Ba4SeS3I4 in C2 by GGA-PBEsol -> bulk modulus B_0 22 GPa
ordered HgSe0.4Te0.6 in R3m by GGA-PBEsol -> bulk modulus B_0 45 GPa
Al2 Bi1 Cu1 Se2 in I-4m2 by GGA-PBEsol -> bulk modulus B_0 60 GPa
Br4 O1 Rb1 Ta1 in C2 by rVV10 -> bulk modulus B_0 21 GPa
N3 Sc2 Zr1 in P-3m1 by PET-OMat-S (machine-learned potential) -> bulk modulus B_0 208 GPa
C2 Mo3 Sn2 Ti1 in P3m1 by PET-OMAD-S (machine-learned potential) -> bulk modulus B_0 161 GPa
Be1 Mg3 N2 O1 in P4/mmm by GGA-PBEsol -> bulk modulus B_0 131 GPa
In2 Pd1 in I4/mcm by PET-MAD-S 1.6 (machine-learned potential) -> bulk modulus B_0 70 GPa
AgInSeS in Pm by PET-OMat-S (machine-learned potential) -> bulk modulus B_0 41 GPa
Cd3Pt4Zn in I4/mmm by PET-OMAD-S (machine-learned potential) -> bulk modulus B_0 165 GPa
ordered LiBa0.5Ca0.5Sb in P-3m1 by optB88-vdW -> bulk modulus B_0 36 GPa
Mg1 Ni4 Sb1 in C2/m by MACE-MPA-0 (machine-learned potential) (remark: doubtful) -> bulk modulus B_0 130 GPa